Computed values

Formula  Space group  Functional  Result
monoclinic Fe2TeS3  Pm  r²SCAN  net spin moment (with spin-orbit coupling) 0.19 μB per formula unit
monoclinic FeInAlF6  C2  r²SCAN+U  mean electron mass 1.80 electron masses